formula	symmetry	theory	result
Pd6In3Mg2Ga	Cmmm	r²SCAN+SOC	DOS near E_F (about ±0.4 eV) 0.365 states/eV per atom
AuAg	C2/m, No. 12	PBEsol	DOS near E_F (about ±0.4 eV) 0.258 states/eV per atom; highest Γ-point phonon frequency of the simulation cell 164.7 cm-1
TaNbPt2Au8	C2/m, No. 12	HISS	DOS near E_F (about ±0.4 eV) 0.447 states/eV per atom
Fe2Pd3Ag	P4/mmm, No. 123	PBEsol	DOS near E_F (about ±0.4 eV) 0.743 states/eV per atom; spin polarization ratio near the Fermi energy -52.51 %; highest Γ-point phonon frequency of the simulation cell 255.8 cm-1; largest on-site spin moment 2.998 μ_B